DFT results

YbNi2As2 (No. 139), under biaxial strain of +2% in the (100) plane, other dimensions fixed / r²SCAN (remark: doubtful: the average over energy may be far from the value at the Fermi level itself, and can even change the other way) / electronic density of states near the Fermi level (within about 0.2 eV) 0.897 states/eV per atom
BaSc2FeO6 (No. 148), +1.5% shear deformation between [0001] and [1-100] / GGA-PBEsol / electronic density of states near the Fermi level (within about 0.2 eV) 0.548 states/eV per atom / spin polarization around the Fermi energy -100 % / largest local magnetic moment (spin contribution) 1.598 μB / strain energy Es 0.349 meV/atom / shear stress 0.588 GPa
In2Ga2SeTe3 (No. 160), under biaxial strain of -3.6% in the (0001) plane, other dimensions fixed / GGA-PBEsol (remark: doubtful) / electronic density of states near the Fermi level (within about 0.2 eV) 0.357 states/eV per atom / strain energy Es 25.98 meV/atom
Hf2OsSi2 (No. 12) / r²SCAN / electronic density of states near the Fermi level (within about 0.2 eV) 0.332 states/eV per atom
TiFeAs (No. 189) / MS1 (remark: doubtful: a missing or small moment may come from starting with too little spin, or none) / electronic density of states near the Fermi level (within about 0.2 eV) 0.696 states/eV per atom
IrPt2PdSi4 (No. 6), uniaxially strained by -1.6% along [001] / DFT-LDA / electronic density of states near the Fermi level (within about 0.2 eV) 0.235 states/eV per atom
Ni3Ag2Cu2 (No. 12) / DFT-LDA / electronic density of states near the Fermi level (within about 0.2 eV) 1.008 states/eV per atom / largest local magnetic moment (spin contribution) 0.000 μB
Sc2NbB6 (No. 191), +5.4% shear deformation between [11-20] and [1-100] / rSCAN / electronic density of states near the Fermi level (within about 0.2 eV) 0.177 states/eV per atom / strain energy Es 23.36 meV/atom / shear stress 14.52 GPa
Y2CoMnO6 (No. 148) / HSE / electronic density of states near the Fermi level (within about 0.2 eV) 0.126 states/eV per atom / spin polarization around the Fermi energy 100 % / largest local magnetic moment (spin contribution) 3.276 μB
Nb2W3Mo4 (No. 164) / r²SCAN / electronic density of states near the Fermi level (within about 0.2 eV) 0.383 states/eV per atom
Cr5Ir (No. 123) / AM05 / electronic density of states near the Fermi level (within about 0.2 eV) 1.008 states/eV per atom
Ag8Cu (No. 164) / vdW-DF-cx / electronic density of states near the Fermi level (within about 0.2 eV) 0.272 states/eV per atom
Nb4Mo3Ni2 (No. 164), uniaxially strained by -2.25% along [1-100] / GGA-PBEsol / electronic density of states near the Fermi level (within about 0.2 eV) 1.070 states/eV per atom / strain energy Es 4.226 meV/atom / uniaxial stress σ (positive in tension) -4.033 GPa
Ti5Zn2Al (I4/mmm) / optB88-vdW / electronic density of states near the Fermi level (within about 0.2 eV) 1.056 states/eV per atom
Ag5Zn2 (No. 2) / r2SCAN-L / electronic density of states near the Fermi level (within about 0.2 eV) 0.269 states/eV per atom
Zr3NbCN3 (No. 38) / LAK / electronic density of states near the Fermi level (within about 0.2 eV) 0.309 states/eV per atom
WHf2SSe5 (No. 8) / MS-PBEl / electronic density of states near the Fermi level (within about 0.2 eV) 0.459 states/eV per atom
Cr7Ge (Pm-3) / r²SCAN / electronic density of states near the Fermi level (within about 0.2 eV) 0.762 states/eV per atom / Voigt–Reuss–Hill shear modulus 116.9 GPa / Young's modulus E in the Hill approximation 304.6 GPa / c11 496.6 GPa / c12 138.8 GPa / c44 87.29 GPa
PtCo4Ni3 (No. 25), +2% (010) biaxial strain / HSE (remark: doubtful: the cells may be in different spin or electronic states, so their differences needn't come from the stated change) / electronic density of states near the Fermi level (within about 0.2 eV) 0.319 states/eV per atom / spin polarization around the Fermi energy -33.29 % / largest local magnetic moment (spin contribution) 2.198 μB
NbRh2 (No. 139) / TM / electronic density of states near the Fermi level (within about 0.2 eV) 1.045 states/eV per atom / average Fermi velocity 4.520 10⁵ m/s
LiMgIr4Sn4 (No. 25), -1.5% (001) biaxial strain / GGA-PBEsol / electronic density of states near the Fermi level (within about 0.2 eV) 0.395 states/eV per atom / average in-plane normal stress (+ tensile, − compressive) -2.442 GPa
Zr4PtSi4 (No. 12) / r²SCAN / electronic density of states near the Fermi level (within about 0.2 eV) 0.502 states/eV per atom
Ti4O5 (No. 87), under biaxial strain of +2% in the (001) plane, other dimensions fixed / GFN1-xTB (tight binding) / electronic density of states near the Fermi level (within about 0.2 eV) 2.488 states/eV per atom / strain energy Es 8.885 meV/atom / average in-plane normal stress (+ tensile, − compressive) 5.002 GPa
Y5Cu4Ga (No. 123), at a pressure of 4 GPa / rMGGAC / electronic density of states near the Fermi level (within about 0.2 eV) 0.551 states/eV per atom